Calculated properties

When Cd4SSe3 (P3m1) is calculated with DFT-PBEsol, the bulk modulus is 54 GPa.
We ran r²SCAN+rVV10 on NbTiSnS6 (P3m1) and found that its density is 4.050 g/cm³, its mean distance to the nearest neighbour is 2.488 Å, its lattice constant a is 3.490 Å, its lattice constant c is 17.56 Å and its mean distance from the Nb site to its 6 nearest neighbours is 2.498 Å.